| compound | system | theory | remark | QCC C_Q for In-115 [MHz] | quadrupole asymmetry parameter η |
|---|---|---|---|---|---|
| amorphous InGaZnO4 with a low mass density of 5.24 g cm⁻³ | In atom (bonded to 5 O; 3.84 Å from the defect) at an O vacancy (charge +2; the missing O was bonded to 2 Ga and 1 Zn; nearest metals Zn at 1.7 Å, Ga at 2.6 Å, Ga at 2.8 Å, Ga at 3.6 Å and Ga at 3.7 Å) | r2SCAN | such values missed their lab check, which had only other elements; a learned potential made the glass; includes a lasting rearrangement of the glass | 272 | 0.30 |